Hf₅ZrN₆ in C2/m / r²SCAN / elastic constant (C11): 486 GPa / elastic constant (C12): 155 GPa / elastic constant (C13): 193 GPa / elastic constant (C22): 487 GPa / elastic constant (C23): 192 GPa / elastic constant (C33): 449 GPa
LuY₃O₆ in C2 / r²SCAN / elastic constant (C11): 248 GPa / elastic constant (C12): 115 GPa / elastic constant (C13): 95.2 GPa / elastic constant (C22): 228 GPa / elastic constant (C23): 115 GPa / elastic constant (C33): 248 GPa
RbAg₂AuS₂ in C2/m / r²SCAN+rVV10 / elastic constant (C44): 14.1 GPa / elastic constant (C55): 14.8 GPa / elastic constant (C66): 12.1 GPa / elastic constant (C15): 2.1 GPa / elastic constant (C25): -4.4 GPa / elastic constant (C35): 0.2 GPa
alpha-calcium metasilicate in C2/c / r²SCAN / elastic constant (C46): 0.4 GPa
Y₂RhIrSi₂ in Pmc2₁ / r²SCAN / elastic constant (C44): 77.6 GPa / elastic constant (C55): 87.7 GPa / elastic constant (C66): 102 GPa
ZrSnSe₂S₂ in Pmn2₁ / r²SCAN+rVV10 / elastic constant (C44): 7.4 GPa / elastic constant (C55): 8.4 GPa / elastic constant (C66): 33.4 GPa
Ca₂LaZn₂ in Cmcm / r²SCAN / elastic constant (C44): 21.2 GPa / elastic constant (C55): 24.1 GPa / elastic constant (C66): 13.7 GPa
YNi₄Au₈ in I4/mmm / r²SCAN / elastic constant (C11): 239 GPa / elastic constant (C12): 99.5 GPa / elastic constant (C13): 104 GPa / elastic constant (C33): 188 GPa / elastic constant (C44): 33.5 GPa / elastic constant (C66): 33.5 GPa
ScZrMnSi2 in C2/m / r²SCAN / elastic constant (C44): 97.7 GPa / elastic constant (C55): 85.7 GPa / elastic constant (C66): 102 GPa / elastic constant (C15): -6.0 GPa / elastic constant (C25): -0.3 GPa / elastic constant (C35): 9.8 GPa
CoGe(BO₃)₂ in R3̄ / r²SCAN+U / elastic constant (C11): 421 GPa / elastic constant (C12): 141 GPa / elastic constant (C13): 94.9 GPa / elastic constant (C33): 241 GPa / elastic constant (C44): 69.1 GPa / elastic constant (C14): 18.1 GPa
MgZrPtGa in F4̄3m / r²SCAN / elastic constant (C11): 144 GPa / elastic constant (C12): 117 GPa / elastic constant (C44): 58.9 GPa
La2NiTiO6 in P21/c / r²SCAN+U / elastic constant (C44): 93.1 GPa / elastic constant (C55): 88.1 GPa / elastic constant (C66): 80.9 GPa / elastic constant (C15): 0.2 GPa / elastic constant (C25): -3.7 GPa / elastic constant (C35): 3.8 GPa
SrRu₃O₉ in P2₁/m / r²SCAN / elastic constant (C46): 5.4 GPa
Nb₂F₁₃ in P1̄ / r²SCAN+rVV10 / elastic constant (C24): 4.3 GPa / elastic constant (C25): 0.4 GPa / elastic constant (C26): -4.1 GPa / elastic constant (C34): 3.8 GPa / elastic constant (C35): -3.8 GPa / elastic constant (C36): 6.5 GPa
CoFeS₄ in P2₁/c / r²SCAN / elastic constant (C11): 309 GPa / elastic constant (C12): 47.0 GPa / elastic constant (C13): 41.6 GPa / elastic constant (C22): 269 GPa / elastic constant (C23): 70.5 GPa / elastic constant (C33): 273 GPa
BaNiSn2 in Cmcm / r²SCAN / elastic constant (C11): 82.8 GPa / elastic constant (C12): 40.1 GPa / elastic constant (C13): 30.9 GPa / elastic constant (C22): 94.6 GPa / elastic constant (C23): 51.1 GPa / elastic constant (C33): 112 GPa
Gd₃Ni₂ in C2/m / r²SCAN / elastic constant (C46): 0.9 GPa
MnNi₄Zn in C2/m / r²SCAN / elastic constant (C44): 115 GPa / elastic constant (C55): 69.8 GPa / elastic constant (C66): 114 GPa / elastic constant (C15): 28.2 GPa / elastic constant (C25): 5.7 GPa / elastic constant (C35): -34.7 GPa
WNi₅Cu₂ in I4/mmm / r²SCAN / elastic constant (C11): 302 GPa / elastic constant (C12): 187 GPa / elastic constant (C13): 184 GPa / elastic constant (C33): 278 GPa / elastic constant (C44): 120 GPa / elastic constant (C66): 134 GPa
anticotunnite magnesium silicide / r²SCAN / elastic constant (C11): 111 GPa / elastic constant (C12): 25.7 GPa / elastic constant (C13): 25.6 GPa / elastic constant (C22): 124 GPa / elastic constant (C23): 32.9 GPa / elastic constant (C33): 139 GPa
Hf3O in R-3c / r²SCAN / elastic constant (C11): 258 GPa / elastic constant (C12): 116 GPa / elastic constant (C13): 99.8 GPa / elastic constant (C33): 277 GPa / elastic constant (C44): 101 GPa / elastic constant (C14): -12.7 GPa
ScCu₃Ga₂ in P6₃/mmc / r²SCAN / elastic constant (C11): 207 GPa / elastic constant (C12): 105 GPa / elastic constant (C13): 68.6 GPa / elastic constant (C33): 178 GPa / elastic constant (C44): 54.4 GPa
ZrTaSe₄ in C2/m / r²SCAN+rVV10 / elastic constant (C44): 40.1 GPa / elastic constant (C55): 28.6 GPa / elastic constant (C66): 25.3 GPa / elastic constant (C15): -4.3 GPa / elastic constant (C25): -9.5 GPa / elastic constant (C35): -30.1 GPa
Ca4MnN4 in Pnma / r²SCAN / elastic constant (C44): 52.6 GPa / elastic constant (C55): 37.7 GPa / elastic constant (C66): 43.7 GPa
Sc₃Pt₄ in R3̄ / r²SCAN / elastic constant (C11): 181 GPa / elastic constant (C12): 132 GPa / elastic constant (C13): 111 GPa / elastic constant (C33): 252 GPa / elastic constant (C44): 29.9 GPa / elastic constant (C14): 1.8 GPa
AgVP₂S₆ in P2/c / r²SCAN+rVV10 / elastic constant (C44): 20.9 GPa / elastic constant (C55): 12.1 GPa / elastic constant (C66): 9.5 GPa / elastic constant (C15): 2.3 GPa / elastic constant (C25): -7.8 GPa / elastic constant (C35): -19.0 GPa
La₃PtSe₂ in Immm / r²SCAN+rVV10 / elastic constant (C44): 23.8 GPa / elastic constant (C55): 23.7 GPa / elastic constant (C66): 24.4 GPa
CaNi in R3̄m / r²SCAN+rVV10 / elastic constant (C11): 87.6 GPa / elastic constant (C12): 28.5 GPa / elastic constant (C13): 13.7 GPa / elastic constant (C33): 48.1 GPa / elastic constant (C44): 7.6 GPa / elastic constant (C14): 3.2 GPa
Ga₄GeSb₂Se in I4̄2m / r²SCAN+rVV10 / elastic constant (C11): 89.4 GPa / elastic constant (C12): 42.6 GPa / elastic constant (C13): 41.1 GPa / elastic constant (C33): 90.8 GPa / elastic constant (C44): 43.6 GPa / elastic constant (C66): 45.2 GPa
NiPt₃Si₄ in P2₁/m / r²SCAN / elastic constant (C46): -7.8 GPa
Sr₅Sb₂OS in P4/mmm / r²SCAN+rVV10 / elastic constant (C11): 94.4 GPa / elastic constant (C12): 19.7 GPa / elastic constant (C13): 23.6 GPa / elastic constant (C33): 94.7 GPa / elastic constant (C44): 26.6 GPa / elastic constant (C66): 31.6 GPa
Bi₃ScS₆ in P2₁/m / r²SCAN+rVV10 / elastic constant (C46): 6.3 GPa